Computed values

crystal	symmetry	system	method	remark	calculated electronic band gap [eV]
Se5S3	P1	-	PBEsol+D3(BJ)	doubtful: it relaxed to a cell whose proportions differ from the given one's by over 8%	0.74
orthorhombic HOF	No. 19	external pressure of 4 GPa	rVV10	-	3.06
La2Ni2AlSi	P4mm	-	r2SCAN	-	0.00
monoclinic lutetium niobate	No. 12	-	vdW-DF-C09	-	3.14